formula  system  theory  remark  result
gas-phase reaction CoCp(CO)2 + SiH(NH2)3 → CoH(CO)2 + Si(NH2)3(cyclo[CHCHCHCHCH])  second reactant: a molecular model of a hydride on nitride; surface modeled: silicon nitride  ωB97M-V//ωB97X-D3(BJ)  not checked against measurements; the saddle lies below the separated products; another of the model's groups binds in the highest saddle, which may lie too low; part of the path wasn't followed, so the barrier may be higher  enthalpy barrier at 298 K with respect to the free reactants on the singlet potential energy surface 168.4 kJ mol⁻¹
splitting of chemisorbed AlF3 into adsorbed AlF2 and a fluorine adatom on Al-terminated Al3Ti(110)  -  optB88-vdW//rev-vdW-DF2  this method puts whole depositions too far uphill  reaction energy with each species adsorbed separately 0.55 eV